Q: What does HSE06 ΔSCF on r2SCAN geometries give for the F-F pair (FO–FO) in baddeleyite-type hafnium(IV) oxide (charge 0, on the O site with 3 Hf at 2.04 to 2.14 Å, atom: Hf with 5 O at 2.04 to 2.36 Å and 2 F at 2.20 to 2.58 Å, 1.9 Å from the defect) (remark: such values missed their lab check, which had only other elements; the frozen core may make Hf's shifts 10 to 20% too large)?
A: The ΔEB(Hf 4f) relative to the perfect crystal is -0.30 eV.

Q: What does r2SCAN ΔSCF on HSE06 geometries give for a Hf atom (bonded to 5 O at 2.05 to 2.23 Å and 1 Si at 2.75 Å; 2.0 Å from the defect's centre; 1.2 Å into the monoclinic HfO2 from the interface) at an O vacancy (charge -1; spin moment 1 μB; 0.5 Å into the monoclinic HfO2 from the interface) in a stack of m-HfO2(001) on a-SiO2 (remark: atoms' shifts narrowly missed their lab check; one small model of the interface; the mean of any spin-split line; the frozen core made Hf's shifts 21% too large in test molecules)?
A: The Hf 4f BE shift vs. the same atom without the defect is -1.98 eV.

Q: What does PBEsol ΔSCF on r2SCAN geometries give for a Hf atom (bonded to 7 O at 2.01 to 2.23 Å; 3.4 Å from the defect's centre; 3.7 Å into the monoclinic HfO2(010) from the electrode's outer plane) at La on Hf's site (3.0 Å into the monoclinic HfO2(010) from the electrode's outer plane) in a stack of metal-insulator-metal stack of monoclinic (010) HfO2 with (001) TiN electrodes and an additional oxygen dose of 7.5 × 10¹⁴ atoms/cm² (remark: atoms' shifts narrowly missed their lab check; one small model of the interface; includes a wider rearrangement of the stack; the shift's zero is unsure by a few tenths of an eV; the frozen core made Hf's shifts 21% too large in test molecules)?
A: The Hf 4f BE shift (zero at the mean line of defect-free monoclinic HfO2(010), 3–5.5 Å from the metal) is -0.80 eV, the Hf 4f core-level shift in the initial-state approximation, referenced to the average over sites 3–5.5 Å from the metal in defect-free m-HfO2(010) is -0.86 eV and the Hf 4f final-state shift relative to the mean line of defect-free monoclinic HfO2(010) between 3 and 5.5 Å from the metal is 0.06 eV.

Task: estimate the r2SCAN ΔSCF result for an oxygen divacancy (VO–VO) in ordered Hf0.5Zr0.5O2 (Pc, #7) (polar orthorhombic phase, Hf and Zr in alternate (001) planes, charge -2, on the O site with 2 Hf at 2.04 to 2.13 Å and 1 Zr at 2.17 Å and the O site with 2 Hf at 2.13 to 2.25 Å and 2 Zr at 2.13 to 2.26 Å, atom: Hf with 5 O at 2.09 to 2.31 Å, 1.9 Å from the defect) (remark: such values missed their lab check, which had only other elements; the frozen core may make Hf's shifts 10 to 20% too large).
Answer: ΔEB(Hf 4f) relative to the perfect crystal -1.60 eV, initial-state contribution to the Hf 4f core-level shift relative to the perfect crystal -0.65 eV and core-hole screening component of the hafnium 4f XPS chemical shift vs. the defect-free crystal -0.95 eV